Simulation summary

According to r2SCAN+rVV10, MgSn$_5$O$_6$ in Pmm2, No. 25 has a calculated band gap of 0.18 eV.